Computed values

Q: What does optB86b-vdW on r²SCAN geometries give for V migration by the interstitial mechanism in ZrSi2 (Cmcm) (axes c < a < b) (remark: not checked against measurements)?
A: The Em in the (010) plane is 3.04 eV, the upper limit on the migration energy for diffusion in all three dimensions is 5.49 eV and the highest saddle-point energy along the V diffusion path relative to bulk V is 3.97 eV.

Q: What does RPBE give for diffusion of the interstitial N in bulk RhAl (remark: the same calculation in r2SCAN missed its lab check)?
A: The E_mig is 0.15 eV.

Task: estimate the optB86b-vdW on r²SCAN geometries result for Zn migration by the interstitial mechanism in TiSi2 (Cmcm) (axes a < c < b) (remark: not checked against measurements).
Answer: energy barrier for migration parallel to [100] 1.55 eV, Em in the (010) plane 1.57 eV, barrier to long-range 3D migration 2.22 eV and highest saddle-point energy along the Zn diffusion path relative to bulk Zn 5.12 eV

Task: estimate the optB86b-vdW on r²SCAN geometries result for Os migration by the vacancy mechanism in HfC (Fm-3m) (on C's site, paired with a vacancy of C) (remark: not checked against measurements; activation energies built on it missed their lab check).
Answer: barrier to long-range 3D migration 2.73 eV and peak energy of the highest impurity–vacancy exchange step, measured from the most strongly bound impurity–vacancy pair 0.63 eV

Q: What does RPBE give for diffusion of the interstitial H along the Σ5 (310)[001] symmetric tilt grain boundary in L12 Al3Sc (remark: not checked against measurements)?
A: The barrier height for diffusive migration along [001] is 0.27 eV, the barrier height for diffusive migration along [1-30] is 0.72 eV, the excess migration barrier over bulk for the easiest direction is 0.13 eV and the migration barrier in the easiest direction minus the bulk's, plus the segregation energy is -0.54 eV.

Q: What does PBEsol on r²SCAN geometries give for vacancy-mediated migration of Ag in IrAl (Pm-3m) (on Al's site, paired with a vacancy of Al) (remark: not checked against measurements; activation energies built on it missed their lab check)?
A: The barrier to long-range 3D migration is 2.65 eV and the peak energy of the highest impurity–vacancy exchange step, measured from the most strongly bound impurity–vacancy pair is 2.65 eV.

Q: What does optB86b-vdW on r²SCAN geometries give for vacancy-mediated migration of Fe in TaN (tantalum mononitride) (P-6m2) (on N's site, paired with a vacancy of N) (remark: not checked against measurements; a lower path may be missing; activation energies built on it missed their lab check)?
A: The Em in the (001) plane is 3.93 eV, the upper limit on the migration energy for diffusion in all three dimensions is 6.08 eV and the peak energy of the highest impurity–vacancy exchange step, measured from the most strongly bound impurity–vacancy pair is 2.49 eV.

Q: What does r2SCAN give for diffusion of the pair of substitutional Sb and a vacancy on Si sites along the coincidence interface of tetragonal MoSi2(110) with Ti-terminated TiN(111) (matched at 4:9 surface cells, rotated by 0.1°, TiN strained by 0.9% and 0.6%) (remark: this method missed its lab check; an idealized interface)?
A: The barrier height for diffusive migration along [-111] is 2.58 eV, the in-plane diffusion barrier normal to [-111] is 2.58 eV, the excess migration barrier over bulk for the easiest direction is 1.61 eV and the migration barrier in the easiest direction minus the bulk's, plus the segregation energy is 0.30 eV.

Task: estimate the PBEsol on r²SCAN geometries result for vacancy-mediated migration of Pt in Os (osmium) (P63/mmc) (on Os's site, paired with a vacancy of Os) (remark: not checked against measurements).
Answer: Em in the (001) plane 3.29 eV, upper limit on the migration energy for diffusion in all three dimensions 3.49 eV, peak energy of the highest impurity–vacancy exchange step, measured from the most strongly bound impurity–vacancy pair 2.59 eV and solute–vacancy binding enthalpy at 0 K (positive when the pair is bound) 0.41 eV

Q: What does RPBE on r²SCAN geometries give for Ir migration by the interstitial mechanism in MoSi2 (I4/mmm) (remark: not checked against measurements)?
A: The Em in the (001) plane is 3.12 eV and the upper limit on the migration energy for diffusion in all three dimensions is 3.54 eV.

Q: What does PBEsol give for diffusion of the interstitial B along the Σ5 (310)[001] symmetric tilt grain boundary in CsCl-type NiAl (remark: not checked against measurements)?
A: The barrier height for diffusive migration along [001] is 0.95 eV, the barrier height for diffusive migration along [1-30] is 2.92 eV, the excess migration barrier over bulk for the easiest direction is 0.79 eV and the migration barrier in the easiest direction minus the bulk's, plus the segregation energy is -2.74 eV.

Task: estimate the r2SCAN result for diffusion of the pair of substitutional Ta and a vacancy on Si sites along the (211) twin boundary in C11b WSi2 (remark: not checked against measurements).
Answer: barrier height for diffusive migration along [1-20] 3.63 eV, barrier height for diffusive migration along [21-5] 3.98 eV and excess migration barrier over bulk for the easiest direction 2.21 eV

Q: What does PBEsol give for diffusion of the pair of substitutional Ru and a vacancy on Al sites along the (112)[1-10] symmetric tilt grain boundary in θ-CuAl2 (remark: not checked against measurements; the defect's lowest form includes an antisite, and might come apart; a path might leave an antisite behind; a lower path may exist)?
A: The barrier height for diffusive migration along [1-10] is 2.73 eV, the barrier height for diffusive migration along [11-1] is 2.73 eV, the excess migration barrier over bulk for the easiest direction is 1.59 eV and the migration barrier in the easiest direction minus the bulk's, plus the segregation energy is -1.20 eV.

Task: estimate the r2SCAN result for vacancy-mediated migration of Rh in PtAl2 (platinum dialuminide) (Fm-3m) (on Al's site, paired with a vacancy of Al) (remark: not checked against measurements; activation energies built on it missed their lab check).
Answer: barrier to long-range 3D migration 2.24 eV and peak energy of the highest impurity–vacancy exchange step, measured from the most strongly bound impurity–vacancy pair 2.24 eV

Q: What does RPBE on r²SCAN geometries give for vacancy-mediated migration of Li in Mo2C (dimolybdenum carbide) (Pbcn) (on Mo's site, paired with a vacancy of Mo, axes a < c < b) (remark: not checked against measurements; activation energies built on it missed their lab check)?
A: The energy barrier for migration parallel to [100] is 2.85 eV, the upper limit of the migration energy within the (010) plane is 2.97 eV, the upper limit on the migration energy for diffusion in all three dimensions is 2.97 eV and the peak energy of the highest impurity–vacancy exchange step, measured from the most strongly bound impurity–vacancy pair is 1.30 eV.

Q: What does RPBE on r²SCAN geometries give for Co migration by the interstitial mechanism in TiSi (Pnma) (axes b < c < a) (remark: not checked against measurements)?
A: The energy barrier for migration parallel to [010] is 1.77 eV, the barrier to long-range 3D migration is 1.97 eV and the highest saddle-point energy along the Co diffusion path relative to bulk Co is 3.25 eV.

Task: estimate the r2SCAN result for diffusion of interstitial Sb in Pd2Si (palladium silicide) (P-62m) (remark: not checked against measurements; a lower, disordered structure isn't counted).
Answer: energy barrier for migration parallel to [001] 3.07 eV, upper limit on the migration energy for diffusion in all three dimensions 3.79 eV and highest saddle-point energy along the Sb diffusion path relative to bulk Sb 4.24 eV